Simulation summary

[PET-OMAD-S (machine-learned potential)] SrSn4Se5 (Immm, orthorhombic), -2% [010] uniaxial strain: minimum optical phonon frequency ω_min at the Γ point (imaginary modes negative) = 39.08 cm^-1